DFT results

Formula & Symmetry & Case & Method & Remark & Specific surface energy [J/m²] \\
\hline
(110)-oriented Ti5Te2Se2 surface & No. 12 & 13.4 Å film & PET-OMat-S (machine-learned potential) & - & 1.09 \\
(110)-oriented CoNi2Cu surface & No. 99 & 3.5 Å film & PET-OMat-S (machine-learned potential) & - & 2.18 \\
(010)-oriented ZrTa2C3 surface & No. 59 & 4.6 Å film & DFT (r2SCAN) & doubtful: it includes the strain energy of another functional's geometry & 1.81 \\
(110)-oriented β-magnesium silicide surface & - & 4.5 Å film & DFT (PBE) & - & 0.73 \\